Simulation summary

According to rev-vdW-DF2, the band of the bend of SiH bonded to three Si (2 modes per cell) at the reacting site after the step N-H* + Hf(NEtMe)4 → N-Hf(NEtMe)3* + HNEtMe on Si(100)-(2×1) surface made up of H–Si–Si–NH2 dimers with all NH2 groups on one side of the row (1.2 nm² cell) (remark: the product may have lower forms) has an intensity-weighted average harmonic wavenumber of 582 cm^-1.
At the r2SCAN+rVV10 level, the band of the bend of OH bonded to Si (mixed with the Si-O stretch of OH bonded to Si; one mode per cell) at the reacting site before the step O-MoCl4* + SiH4 → O-MoHCl3* + SiH3Cl (earlier: MoCl5 binds at O-H and loses Cl as HCl) on hydroxylated α-cristobalite SiO2(101) (single silanols, 4.9 OH/nm²) (1.6 nm² cell) (remark: such values missed their lab check in r2SCAN+rVV10) shows a band position (harmonic approximation) of 897 cm^-1.
According to r2SCAN+rVV10, the band of the Hf-F stretch of F bonded to three Hf (mixed with the skeletal bend at Hf bonded to four F and three O; skeletal bend at Hf bonded to five F and three O; 3 modes per cell) on fluorinated monoclinic HfO2(-111), with 18.3 F per nm² (1.3 nm² cell) (remark: such values missed their lab check in r2SCAN+rVV10; less sure, as it couples to atoms that were held) has an intensity-weighted average harmonic wavenumber of 357 cm^-1.